| formula | symmetry | case | method | remark | result | experiment |
|---|---|---|---|---|---|---|
| TiV2 | P63/mmc, #194 | (10-10) surface plane, film thickness 8.7 Å | DFT-HSE06 | - | density of states within about 0.2 eV of the Fermi level 0.809 states/eV per atom | - |
| P3Se2TeY6 | P-1, #2 | S_Se, 1-in-6 replacement | r²SCAN+SOC | doubtful: it includes the strain energy of another functional's geometry | substitution energy -0.3 eV | - |
| PdAu3In3Sn3 | P3m1 | - | DFT-r2SCAN | - | lattice constant a 4.458 Å; lattice constant c 13.33 Å | - |
| MgSb2Zr | P-3m1, #164 | (10-10) surface plane, film thickness 3.5 Å | DFT-PBEsol | - | calculated band gap 0.0 eV | - |
| NbW2Mo8 | C2/m | (100) surface, 11.2 Å film | DFT-HSE06 | doubtful: it includes the strain energy of another functional's geometry | surface energy 3.9 J/m² | - |
| InGaSeTe | P63mc | sheet, 1 layer | r²SCAN+rVV10 | doubtful | ionization potential 6.1 eV | - |
| C3Ca3Se | P-6m2, #187 | (11-20) surface plane, film thickness 4.0 Å | DFT-PBEsol | - | calculated smallest direct gap 0.993 eV | - |
| Br6IrLi2 | P-31m, #162 | - | DFT-PBEsol | doubtful: it includes the strain energy of another functional's geometry | energy of formation -1.0 eV per atom | - |
| Ti2Ni2Al | P4/mbm | - | DFT-r2SCAN | - | density of states within about 0.4 eV of the Fermi level 0.616 states/eV per atom | - |
| CaCsI3 | R-3c, #167 | (10-10) surface plane, film thickness 7.5 Å | DFT-HSE06 | - | ionization potential 6.5 eV | - |
| As9Ga3La6Pt2Rh10 | P2, #3 | distant dopant pair | DFT-r2SCAN | - | density of states within about 0.4 eV of the Fermi level 0.635 states/eV per atom | - |
| CdGePAs | Cc | (010) surface, 8.2 Å film | HSEsol | - | calculated band gap 1.3 eV | - |
| InGaAlP3 | Cc | (010) surface, 11.9 Å film | DFT-HSE06 | - | ionization potential 5.8 eV | - |
| SSn | I4/m, #87 | (110) surface plane, film thickness 11.8 Å | MS-PBEl | - | electron affinity 3.7 eV | SSn (Pnma): electron affinity 3.65 eV (single crystal, 300 K, XPS and IPES) |
| FeGe2 | I4/mcm | Os substituting for Fe, 1 in 8 | DFT (LDA) | doubtful: it includes the strain energy of another functional's geometry | substitution energy 0.8 eV | - |
| Cu2S3Sn | Imm2, #44 | - | DFT-r2SCAN | - | lattice constant a 3.876 Å; lattice constant b 11.49 Å; lattice constant c 5.385 Å; density 4.736 g/cm³; mean distance to the nearest neighbour 2.318 Å; mean distance from Sn to its 4 nearest neighbours 2.463 Å | Cu2S3Sn (cubic, F-43m): density 4.68 g/cm³ (directly measured) |
| Mo3S5Se5W2 | Cm, #8 | sheet, 1 layer thick | r²SCAN+rVV10 | doubtful | electron affinity 4.1 eV | - |
| Ag2STe | Cmc21, #36 | (100) surface plane, film thickness 8.9 Å | DFT (LDA) | doubtful: it includes the strain energy of another functional's geometry | surface energy 0.4 J/m² | - |
| ScO | R-3m | (11-20) surface, 6.6 Å film | r²SCAN+D3(BJ)-ATM | - | work function 2.6 eV | - |
| Au4Y | C2/m, #12 | Ag_Au, 1-in-24 replacement | OFR2 | doubtful: it includes the strain energy of another functional's geometry | substitution energy 0.3 eV | - |
| Ce2O2S | P-3m1 | - | HSE12s | - | largest spin moment on one atom 0.912 μB | - |
| N3ZnZr4 | P63/mmc, #194 | Ni_Zn, 1-in-6 replacement | DFT-r2SCAN | - | density of states within about 0.4 eV of the Fermi level 0.410 states/eV per atom | - |
| Cu4Se2SiTe4Ti | Cm, #8 | - | DFT-PBEsol | doubtful: the cell and its end members may not have kept one structure | energy of mixing from Cu2TiSeTe2 and Cu2SiSeTe2 in the Cmc21 structure 66.05 meV/atom | - |
| Co2NiS4 | I41/amd, #141 | Sb_Ni, 1-in-4 replacement | MS0 | - | density of states within about 0.4 eV of the Fermi level 0.425 states/eV per atom | - |